Task: estimate the HSEsol result for Sn$_{2}$Ni$_{4}$Ca (101) (I4/mcm, tetragonal) (film thickness 10.9 Å).
Answer: DOS within ~0.2 eV of E$_{F}$ 0.402 states/eV per atom

Task: estimate the DFT (LDA) result for La6ZnBi2 (P-62m).
Answer: DOS within ~0.2 eV of E$_{F}$ 1.480 states/eV per atom

Q: What does DFT (r2SCAN) give for InAu$_{5}$ (110) (P2/m, monoclinic) (film thickness 8.5 Å) (remark: doubtful: the cells may differ in a second way, such as a distortion that only some of them made, so their differences needn't come from the stated change)?
A: The DOS within ~0.2 eV of E$_{F}$ is 0.310 states/eV per atom.

Q: What does DFT-PBEsol give for a (110) film of MgPtIn (about 11 Å thick, with Cd for the outermost In)?
A: The DOS within ~0.2 eV of E$_{F}$ is 0.449 states/eV per atom.

Q: What does DFT (r2SCAN) give for NiPt$_{2}$Fe (100) (I$\bar{4}$m2, tetragonal) (film thickness 3.7 Å)?
A: The DOS within ~0.2 eV of E$_{F}$ is 0.872 states/eV per atom and the maximum spin magnetic moment on a single atom is 3.452 Bohr magnetons.

Task: estimate the hybrid DFT (HSE06) result for a (110) film of YSi2 (about 8 Å thick, with La for the outermost Y).
Answer: DOS within ~0.2 eV of E$_{F}$ 0.352 states/eV per atom

Task: estimate the hybrid DFT (HSE06) result for GaCoRuMn (110) (F$\bar{4}$3m, cubic) (film thickness 8.2 Å).
Answer: DOS within ~0.2 eV of E$_{F}$ 0.355 states/eV per atom, spin polarisation in the vicinity of the Fermi level -14.56 % and maximum spin magnetic moment on a single atom 4.132 Bohr magnetons

Task: estimate the hybrid DFT (HSE06) result for the (100) surface of Y2Sc2CSb2 (I4/mmm) (8.9 Å film).
Answer: DOS within ~0.2 eV of E$_{F}$ 0.476 states/eV per atom

Q: What does r2SCAN+D3(BJ)+SOC give for the (100) surface of BaZn2AlSn (I4mm) (11.5 Å film)?
A: The DOS within ~0.2 eV of E$_{F}$ is 0.322 states/eV per atom.

Q: What does DFT (r2SCAN) give for Sn$_{2}$Si$_{5}$C (Cm, monoclinic)?
A: The DOS within ~0.2 eV of E$_{F}$ is 0.030 states/eV per atom.

Task: estimate the vdW-DF3-opt2 result for PtTe$_{5}$ (P2/m, monoclinic).
Answer: DOS within ~0.2 eV of E$_{F}$ 0.276 states/eV per atom

Q: What does DFT-PBEsol give for MoTiC (110) (I4$_{1}$md, tetragonal) (film thickness 6.0 Å)?
A: The DOS within ~0.2 eV of E$_{F}$ is 0.645 states/eV per atom.

Q: What does DFT (r2SCAN) give for AlZnCoRh (110) (F$\bar{4}$3m, cubic) (film thickness 4.1 Å)?
A: The DOS within ~0.2 eV of E$_{F}$ is 0.510 states/eV per atom, the spin polarisation in the vicinity of the Fermi level is -14.07 % and the maximum spin magnetic moment on a single atom is 1.734 Bohr magnetons.

Q: What does rMS-RPBEl give for Rh$_{4}$Sc$_{5}$La (P4/mmm, tetragonal) (remark: doubtful)?
A: The DOS within ~0.2 eV of E$_{F}$ is 0.596 states/eV per atom.

Task: estimate the DFT (r2SCAN) result for a (001) slab of Y$_{2}$GeSb (slab thickness of about 8 Å, indexed in the ordered cell, Y atoms nearest the surface replaced with Lu).
Answer: DOS within ~0.2 eV of E$_{F}$ 0.368 states/eV per atom

Task: estimate the DFT (LDA) result for the (001) surface of AmP (Fm-3m) (14.0 Å film).
Answer: DOS within ~0.2 eV of E$_{F}$ 1.569 states/eV per atom, spin polarisation in the vicinity of the Fermi level 98.59 % and maximum spin magnetic moment on a single atom 5.776 Bohr magnetons

Task: estimate the hybrid DFT (HSE06) result for the (110) surface of Co4Zn (I4/m) (3.9 Å film) (remark: doubtful: the run may have ended in a false, metastable or unconverged electronic or spin state).
Answer: DOS within ~0.2 eV of E$_{F}$ 0.273 states/eV per atom, spin polarisation in the vicinity of the Fermi level -16.51 % and maximum spin magnetic moment on a single atom 2.058 Bohr magnetons

Q: What does r2SCAN+SOC give for GaCu$_{2}$LaGe (100) (P4/nmm, tetragonal) (film thickness 8.4 Å)?
A: The DOS within ~0.2 eV of E$_{F}$ is 0.713 states/eV per atom.

Q: What does GAM give for Al$_{2}$AuPtLa (100) (P4/nmm, tetragonal) (film thickness 4.4 Å)?
A: The DOS within ~0.2 eV of E$_{F}$ is 0.614 states/eV per atom.

Q: What does DFT (r2SCAN) give for Cu$_{4}$YP$_{2}$ (001) (P4$_{2}$/mnm, tetragonal) (film thickness 3.7 Å)?
A: The DOS within ~0.2 eV of E$_{F}$ is 0.414 states/eV per atom.

Task: estimate the WC result for Ru$_{2}$MoNb$_{3}$ (P4/mmm, tetragonal) (remark: doubtful).
Answer: DOS within ~0.2 eV of E$_{F}$ 0.788 states/eV per atom

Task: estimate the DFT (r2SCAN) result for nickel disulfide (NiS$_{2}$) (Pnnm, orthorhombic).
Answer: DOS within ~0.2 eV of E$_{F}$ 0.758 states/eV per atom

Task: estimate the hybrid DFT (HSE06) result for Sn$_{6}$AuPd$_{8}$ (11$\bar{2}$0) (R$\bar{3}$, rhombohedral) (film thickness 7.8 Å).
Answer: DOS within ~0.2 eV of E$_{F}$ 0.407 states/eV per atom

Task: estimate the HISS result for InAuPd$_{4}$ (100) (C2/m, monoclinic) (film thickness 4.2 Å).
Answer: DOS within ~0.2 eV of E$_{F}$ 0.286 states/eV per atom

Task: estimate the HISS result for Al$_{2}$AuZr (010) (Cmcm, orthorhombic) (film thickness 15.3 Å).
Answer: DOS within ~0.2 eV of E$_{F}$ 0.424 states/eV per atom

Q: What does HISS give for MoNbTi$_{2}$C$_{4}$ (11$\bar{2}$0) (R$\bar{3}$m, rhombohedral) (film thickness 7.7 Å)?
A: The DOS within ~0.2 eV of E$_{F}$ is 0.279 states/eV per atom.

Task: estimate the BEEF-vdW result for a (110) slab of AlZnCuPd (~11 Å thick, outermost Al replaced by Sn).
Answer: DOS within ~0.2 eV of E$_{F}$ 0.295 states/eV per atom

Task: estimate the hybrid DFT (HSE06) result for AgAuYCa (110) (F$\bar{4}$3m, cubic) (film thickness 10.1 Å).
Answer: DOS within ~0.2 eV of E$_{F}$ 0.566 states/eV per atom

Task: estimate the DFT (r2SCAN) result for Ni$_{3}$Pd$_{4}$TiGe$_{4}$ (001) (P$\bar{4}$2m, tetragonal) (film thickness 19.2 Å).
Answer: DOS within ~0.2 eV of E$_{F}$ 0.638 states/eV per atom, spin polarisation in the vicinity of the Fermi level -3.11 % and maximum spin magnetic moment on a single atom 0.525 Bohr magnetons

Task: estimate the hybrid DFT (HSE06) result for the (110) surface of Ir2ZnAl (Fm-3m) (12.7 Å film) (remark: doubtful).
Answer: DOS within ~0.2 eV of E$_{F}$ 0.297 states/eV per atom

Q: What does DFT-PBEsol give for VAgSrTe$_{3}$ (100) (P2$_{1}$/m, monoclinic) (film thickness 7.6 Å)?
A: The DOS within ~0.2 eV of E$_{F}$ is 0.542 states/eV per atom, the spin polarisation in the vicinity of the Fermi level is 96.30 % and the maximum spin magnetic moment on a single atom is 2.078 Bohr magnetons.

Q: What does r2SCAN+SOC give for the (100) surface of TiBi2 (Fddd) (8.6 Å film)?
A: The DOS within ~0.2 eV of E$_{F}$ is 0.755 states/eV per atom.